Calculated properties

Crystal, Functional, Interface distance d_int [Å]
Fe (110)/LaAlO₃ (112̄0), r2SCAN+rVV10, 1.50
NiAl (110)/AlN (112̄0), r2SCAN+rVV10, 2.04
Cu₃Au (111)/NaF (001), r2SCAN+rVV10, 2.54
Mo(110) on BaWO4(101) (scheelite structure), r2SCAN+rVV10, 2.32
Fe (110)/TiO2-ended BaTiO₃ (001), r2SCAN+rVV10, 1.95
Al₃Sc (111)/YF₃ (001), r2SCAN+rVV10, 2.16
RuAl (110)/Ni₂Si (210), r2SCAN+rVV10, 1.83
CuPd (110)/polar orthorhombic hafnia-structured HfO₂ (100), r2SCAN+rVV10, 1.81
Pd(001) on Na2O(111) (antifluorite structure), r2SCAN+rVV10, 2.59
V (110)/Sr-ended SrHfO₃ (010), r2SCAN+rVV10, 2.39
V (110)/MoN-ended MoN (112̄0), r2SCAN+rVV10, 1.62
Rh (001)/β-gallia-structured Al₂O₃ (100), r2SCAN+rVV10, 2.30
CuPd(110) on Mg-ended KMgF3(001) (cubic perovskite structure), r2SCAN+rVV10, 2.56
TiAl(101) on HfO2(001) (baddeleyite structure), r2SCAN+rVV10, 1.41
Zn (0001)/polar orthorhombic hafnia-structured ZrO₂ (210), r2SCAN+rVV10, 2.18
La (001)/Pd₂Si (0001), r2SCAN+rVV10, 1.36